Computed values

Q: What does LAK on r2SCAN geometries give for an In atom (bonded to 6 O at 2.09 to 2.44 Å) in amorphous In-Zn oxide (In:Zn = 2:1) (defect-free, quenched sample 8) (remark: such values missed their lab check, which had only other elements; a learned potential made the glass)?
A: The ¹¹⁵In NMR quadrupolar coupling parameter C_Q is 268 MHz.

Q: What does DFT-PBEsol give for wurtzite-type AlN with iron substituted on 16.7% of the cation sites (0 GPa, one Al40Fe8N48 quasirandom supercell, lowest of the unconstrained ferroelectric switching paths found, 48 formula units) (remark: not checked against measurements; an electronic state is unsure)?
A: The barrier height for polarization switching is 75.4 meV per formula unit.

Task: estimate the rev-vdW-DF2 result for free-standing 2H-WSe2 monolayer with S replacing one Se atom and a neighbouring Se atom missing from the same plane (remark: not checked against measurements).
Answer: E_f^0 (α-S and solid Se references) 2.19 eV

Q: What does r2SCAN+rVV10 give for Bi_4 supported on hydroxylated α-Al2O3 (0001) with 15.3 bridging OH/nm² (lowest in energy among the flat-lying isomers) (remark: the flat form isn't level)?
A: The closest Bi···Bi contact within the cluster is 2.94 Å, the shortest distance to a surface O atom is 2.98 Å, the q_B(cluster) is 0.08 e, the cluster-projected net spin moment, Hirshfeld scheme is 0.1 μB and the binding energy of the cluster to the surface, relative to the free cluster in the same frozen geometry (positive if bound) is 0.87 eV.

Task: estimate the HSE06 on r2SCAN geometries result for GaAlAs2 (P-4m2) with Si on 3.12% of the As sites (6.8×10²⁰ cm⁻³) (ordered alloy, periodic array of neutral dopants, at the undoped r2SCAN lattice, no spin-orbit coupling) (remark: this method missed its lab check).
Answer: optical band gap widening 0.179 eV, m*_h,opt 0.486 m_0 and ω_p (unscreened) 1.39 eV

Task: estimate the r2SCAN+rVV10 result for the reaction InMe3 → InMe2* + Me* (dissociative adsorption) on uncovered Al(111) surface (slab model with a 1.10 nm² lateral cell) (remark: this method missed its lab check on barriers).
Answer: activation barrier relative to the adsorbed state 0.07 eV, E_TS − E(separated reactants) -0.69 eV, activation energy for the back reaction 0.45 eV and overall kinetic barrier (largest cumulative energy climb between any state and a later one) 0.07 eV

Task: estimate the DFT-r2SCAN result for an O atom (bonded to 1 Ga and 2 Zn; 3.14 Å from the defect) at an O vacancy holding two H (charge +2; as one H on metal and a hydroxyl; the missing O was bonded to 1 Ga and 2 Zn; nearest metals Ga at 1.7 Å, Zn at 2.1 Å, Zn at 2.1 Å, Zn at 2.9 Å and Zn at 3.8 Å) in amorphous gallium zinc oxide with an atomic Ga:Zn ratio of 1:1 (remark: such values missed their lab check; a learned potential made the glass).
Answer: electric quadrupole coupling constant C_Q of the O-17 nucleus 3.71 MHz and EFG asymmetry parameter η 0.48

Task: estimate the DFT-HSE06 result for a pair made of a Ge substitutional and an In substitutional in elemental silicon (Si) (spin-polarized, total moment 1 μB at charge state 0 and 0 μB at charge state -1).
Answer: (0/−) defect level above the top of the valence band 0.17 eV and (0/−) defect level below the bottom of the conduction band 0.97 eV

Task: estimate the ωB97M-V/SMD//B3LYP-D4 result for F⁻-induced Si–N bond scission in Si(NH2)2(OH)-NHSiH3 (a cluster representing silicon nitride) in water (1 extra explicit H2O, 1 M etchant, associative mechanism) (remark: this method missed its lab check; with so few waters the barrier may be far off; ωB97M-V's Si-N barriers are far below those from measured etch rates).
Answer: Gibbs energy of activation at 25 °C taken as the largest increase from the reactants or any preceding minimum 47.4 kJ mol⁻¹, lg(k/s⁻¹) per bond from Eyring theory at 25 °C and c(etchant) = 1 mol/L 4.5 and log k_2 (Eyring, per bond, k_2 in M⁻¹ s⁻¹, 25 °C, infinite dilution) 4.7

Q: What does DFT-PBEsol give for the band of the twist of SiH2 bonded to N and O (mixed with the C-C stretch of CH3 bonded to C; one mode per cell) at the reacting site before the step O-SiH2(NHtBu)* + H2O → O-SiH2(OH)* + tBuNH2 (earlier: SiH2(NHtBu)2 binds at O-H and loses NHtBu as tBuNH2) on a-InGaZnO4 (6.9 OH/nm²) (computational cell 1.2 nm² in area) (remark: not checked against measurements; one small patch, and a learned potential made the glass)?
A: The surface-normal component of the infrared intensity per cell is 0.0 km/mol.

Task: estimate the DFT-HSE06 result for H interstitial near the HfO2–Si(001) interface (0.8 Å into the amorphous HfO2 from interface 2, the lower (001) face of Si against HfO2, bonded to 1 O at charge +1, bonded to 2 Hf at charge -1) (remark: one site in one model; its rebonding leaves an atom further out short of a bond).
Answer: net magnetic moment (spin only) in charge state 0 1 μB, H–Si bond length, the shortest bond of the H atom, in charge state 0 1.551 Å, atomic charge of H in the intrinsic atomic orbital basis, charge state 0 -0.24 e and Hirshfeld spin population of the most spin-polarized atom, Si, charge state 0 0.52 μB

Task: estimate the r2SCAN+rVV10//rev-vdW-DF2 result for SiH2I2(a) → SiHI2(a) + H(a) on Si-terminated NbSi2(10-12) predosed to a coverage of 5.2 I atoms/nm² (slab area 1.53 × 10⁻¹⁴ cm² per cell) (remark: the same calculation in rev-vdW-DF2 missed its lab check on clean surfaces' barriers; the surface itself rearranges; any barrier to entering the layer is left out).
Answer: energy of the activated complex relative to the reactant in the gas phase 0.04 eV